Simulation summary

Within LDA, γ-CuTi is found to have an electronic DOS in a window of about ±0.2 eV centered on the Fermi energy of 0.618 states/eV per atom and an average Fermi velocity of 3.680 10⁵ m/s.

Within PBE, a (001) slab of SiO2 (silica) (thickness ~9 Å, S replacing the outermost O atoms) is found to have an electron affinity (EA) of 4.22 eV.